DFT results

At the mTASK level, ZrNbCAs [P-3m1] shows a mean density of states in a window of roughly ±0.4 eV centred on E_F of 0.309 states/eV per atom.
At the r2SCAN+rVV10 level, Mo₆Al₇ [R-3m, rhombohedral] shows a mean density of states in a window of roughly ±0.4 eV centred on E_F of 0.530 states/eV per atom.
At the r2SCAN meta-GGA level, Ba₄NiBiO₈ [Cmmm, orthorhombic] shows a mean density of states in a window of roughly ±0.4 eV centred on E_F of 0.140 states/eV per atom.
At the DFT (PBEsol) level, Pd₇Ni [Fm-3m, cubic] (non-spin-polarized) shows a mean density of states in a window of roughly ±0.4 eV centred on E_F of 1.888 states/eV per atom and a ΔE relative to the ferromagnetic (FM) start of 95.16 meV per Ni atom.
At the DFT (PBEsol) level, Sr₆ZnAl [Cmmm, orthorhombic] shows a mean density of states in a window of roughly ±0.4 eV centred on E_F of 0.986 states/eV per atom.
According to TASK, Ge5Te6 [R-3m] (+2% biaxial strain in the (0001) plane, other dimensions held) has a mean density of states in a window of roughly ±0.4 eV centred on E_F of 0.430 states/eV per atom.
At the DFT (PBEsol) level, Au₉CuAg₂ [Cmmm, orthorhombic] (at a pressure of 4 GPa) shows a mean density of states in a window of roughly ±0.4 eV centred on E_F of 0.269 states/eV per atom.
According to rev-vdW-DF2, Ni₃GeSe₂ [P6₃/mmc, hexagonal] (lattice fixed to that of Ni₃GeTe₂) has a mean density of states in a window of roughly ±0.4 eV centred on E_F of 0.776 states/eV per atom.
At the vdW-DF3-opt1 level, ScHf₃Co₈ [R3m, rhombohedral] shows a mean density of states in a window of roughly ±0.4 eV centred on E_F of 1.293 states/eV per atom.
At the DFT (PBEsol) level, Hf5MoC4N2 [C2/m] shows a mean density of states in a window of roughly ±0.4 eV centred on E_F of 0.263 states/eV per atom.
According to DFT (PBEsol), V6Ru7 [R-3m] (+1.5% uniaxial strain along [0001]) has a mean density of states in a window of roughly ±0.4 eV centred on E_F of 1.044 states/eV per atom, a strain energy per atom of 2.505 meV per atom and a σ_uniaxial (tensile > 0) of 4.677 GPa.
At the PBEsol+U level, CdGd₃O [R-3m, rhombohedral] shows a mean density of states in a window of roughly ±0.4 eV centred on E_F of 0.624 states/eV per atom and a max. atomic spin moment m_s of 6.995 μ_B.
At the r2SCAN meta-GGA level, BaPdRhGe₂ [F222, orthorhombic] (at a pressure of 0.5 GPa) shows a mean density of states in a window of roughly ±0.4 eV centred on E_F of 0.521 states/eV per atom.
According to HSE06 hybrid DFT, Si₇C₅Ge₂ [R3m, rhombohedral] (at a pressure of 1 GPa) has a mean density of states in a window of roughly ±0.4 eV centred on E_F of 0.155 states/eV per atom.
According to AM05, pyrochlore Bi₂Ir₂O₇ (biaxial ε_∥ = +1.5%, (111) plane) has a mean density of states in a window of roughly ±0.4 eV centred on E_F of 0.351 states/eV per atom.
At the HSE06 hybrid DFT level, TaNb6WC4 [P3m1] (at 2 GPa) shows a mean density of states in a window of roughly ±0.4 eV centred on E_F of 0.281 states/eV per atom.
At the DFT (PBEsol) level, NpB2Ge [R-3m] shows a mean density of states in a window of roughly ±0.4 eV centred on E_F of 1.628 states/eV per atom, a spin polarization P close to the Fermi level of 70.24 % and a max. atomic spin moment m_s of 3.329 μ_B.
According to WC, SrPtGe [P2₁3, cubic] has a mean density of states in a window of roughly ±0.4 eV centred on E_F of 0.280 states/eV per atom.
At the HISS+SOC level, TiBi₄ [Ibam, orthorhombic] shows a mean density of states in a window of roughly ±0.4 eV centred on E_F of 0.418 states/eV per atom.
At the HSE06 hybrid DFT level, RhSn₄ [P3₁21, trigonal] (at a pressure of 1.5 GPa) shows a mean density of states in a window of roughly ±0.4 eV centred on E_F of 0.244 states/eV per atom.
According to DFT (PBEsol), AuCu₂GaS₄ [Ama2, orthorhombic] has a mean density of states in a window of roughly ±0.4 eV centred on E_F of 0.544 states/eV per atom and a total-energy difference E − E(ordered I-42m) of 2.339 meV per atom.
At the HSE06 hybrid DFT level, Sr₃Ca₃Sn₁₀ [C2, monoclinic] shows a mean density of states in a window of roughly ±0.4 eV centred on E_F of 0.336 states/eV per atom.
At the OFR2 level, ReSnTeS2Se [Cm] shows a mean density of states in a window of roughly ±0.4 eV centred on E_F of 0.403 states/eV per atom.
According to r2SCAN meta-GGA, Ag₇AuAl₂Sb [Cm, monoclinic] has a mean density of states in a window of roughly ±0.4 eV centred on E_F of 0.278 states/eV per atom.
At the LDA (VWN) level, InAl₂B₅N₈ [P3m1, trigonal] shows a mean density of states in a window of roughly ±0.4 eV centred on E_F of 0.189 states/eV per atom.
At the HSE06 hybrid DFT level, La₂Ag₃Al [Fmmm, orthorhombic] shows a mean density of states in a window of roughly ±0.4 eV centred on E_F of 0.653 states/eV per atom.
According to DFT (PBEsol), Lu₃O₈ [P-62m, hexagonal] has a mean density of states in a window of roughly ±0.4 eV centred on E_F of 0.979 states/eV per atom.
At the rVV10 level, VSnPtSe₆ [Cm, monoclinic] (ferromagnetic (001) planes stacked antiferromagnetically) shows a mean density of states in a window of roughly ±0.4 eV centred on E_F of 0.536 states/eV per atom, a max. atomic spin moment m_s of 1.351 μ_B and an energy difference E − E_FM (reference initialized as FM) of 8.78 meV per V atom.
According to r2SCAN meta-GGA, C4H10Br2AuN10 [P-1] has a mean density of states in a window of roughly ±0.4 eV centred on E_F of 0.104 states/eV per atom.
At the DFT (PBEsol) level, Zr₄Pt₂NiPd [P1, triclinic] (P1 chemical order, 56% hetero-pairs) shows a mean density of states in a window of roughly ±0.4 eV centred on E_F of 0.809 states/eV per atom and a total-energy difference E − E(ordered Pm) of -2.561 meV per atom.
According to HSE06 hybrid DFT, Hf₂ZrSnTe₆S₂ [P2/m, monoclinic] (lattice fixed to that of Hf₂TiSnTe₆S₂) has a mean density of states in a window of roughly ±0.4 eV centred on E_F of 0.167 states/eV per atom.
According to PBEsol+SOC, MnPt3Se8 [C2/m] has a mean density of states in a window of roughly ±0.4 eV centred on E_F of 0.360 states/eV per atom, a max. atomic spin moment m_s of 3.056 μ_B and a maximum on-site orbital magnetic moment (absolute value) of 0.041 μ_B.